1. MnCuSrSe₃ (P2₁/m, monoclinic): PBEsol+DMFT maximum dynamically screened moment of a d shell in the paramagnetic state 3.908 μ_B, highest instantaneous on-site magnetic moment of the d electrons 4.031 μ_B
2. MoV₂TiN₄ (P3m1, trigonal), Sb_Mo center, substituted fraction x = 1/4: PBEsol+DMFT maximum dynamically screened moment of a d shell in the paramagnetic state 0.456 μ_B, highest instantaneous on-site magnetic moment of the d electrons 1.808 μ_B
3. NiPd₂, (001) film, ~12 Å slab cut parallel to the {110} planes of the cubic parent structure: PBEsol+DMFT maximum dynamically screened moment of a d shell in the paramagnetic state 0.815 μ_B, highest instantaneous on-site magnetic moment of the d electrons 1.055 μ_B, m*/m_band 2.037
4. FeC6N6H8O2 (C2/m), Si substituting for N (next to 2 C), 1 in 12: PBEsol+DMFT maximum dynamically screened moment of a d shell in the paramagnetic state 3.800 μ_B, highest instantaneous on-site magnetic moment of the d electrons 3.835 μ_B
5. rock-salt magnesium selenide, Co_Mg center, substituted fraction x = 1/27: PBEsol+DMFT maximum dynamically screened moment of a d shell in the paramagnetic state 2.967 μ_B, highest instantaneous on-site magnetic moment of the d electrons 2.980 μ_B
6. A15 Fe (Pm-3n), neutral Fe vacancy (12-fold site), 32-atom cell: PBEsol+DMFT maximum dynamically screened moment of a d shell in the paramagnetic state 1.992 μ_B, highest instantaneous on-site magnetic moment of the d electrons 2.488 μ_B
7. Fe₃Ge (Fm-3m, cubic): PBEsol+DMFT maximum dynamically screened moment of a d shell in the paramagnetic state 2.351 μ_B, highest instantaneous on-site magnetic moment of the d electrons 2.607 μ_B
8. SrNiTeO6 (P312), (11-20) surface, 5.0 Å film: PBEsol+DMFT maximum dynamically screened moment of a d shell in the paramagnetic state 0.213 μ_B, highest instantaneous on-site magnetic moment of the d electrons 1.277 μ_B
9. NiPtFeMo, (100) film, approximately 7 Å thick, with Ru on the outermost Fe sites: PBEsol+DMFT maximum dynamically screened moment of a d shell in the paramagnetic state 1.359 μ_B, highest instantaneous on-site magnetic moment of the d electrons 2.176 μ_B, m*/m_band 1.793
10. CoPt2Ni (I4/mmm), (100) surface, 5.7 Å film: PBEsol+DMFT maximum dynamically screened moment of a d shell in the paramagnetic state 1.874 μ_B, highest instantaneous on-site magnetic moment of the d electrons 2.009 μ_B
11. NbMo2 (P-3m1), (10-10) surface, 7.8 Å film: PBEsol+DMFT maximum dynamically screened moment of a d shell in the paramagnetic state 0.144 μ_B, highest instantaneous on-site magnetic moment of the d electrons 1.819 μ_B, m*/m_band 1.122
12. Pt₈Mn (I4/mmm, tetragonal), V_Pt× center (next to 1 Mn and 11 Pt), 27-atom supercell: PBEsol+DMFT maximum dynamically screened moment of a d shell in the paramagnetic state 4.023 μ_B, highest instantaneous on-site magnetic moment of the d electrons 4.120 μ_B
13. Ni₅Ir (Amm2, orthorhombic): PBEsol+DMFT maximum dynamically screened moment of a d shell in the paramagnetic state 0.419 μ_B, highest instantaneous on-site magnetic moment of the d electrons 1.059 μ_B
14. D019 Co₃W, Ga_Co center, Ga doping level: 8.33%: PBEsol+DMFT maximum dynamically screened moment of a d shell in the paramagnetic state 0.233 μ_B, highest instantaneous on-site magnetic moment of the d electrons 1.466 μ_B
15. Mn₄GeS₈ (R-3m, rhombohedral), V_Mn× center (site 1 of 2), 26-atom supercell: PBEsol+DMFT maximum dynamically screened moment of a d shell in the paramagnetic state 3.976 μ_B, highest instantaneous on-site magnetic moment of the d electrons 4.091 μ_B
16. Rh (metallic rhodium), substitutional vanadium dopant, V doping level: 12.5%: PBEsol+DMFT maximum dynamically screened moment of a d shell in the paramagnetic state 0.338 μ_B, highest instantaneous on-site magnetic moment of the d electrons 1.918 μ_B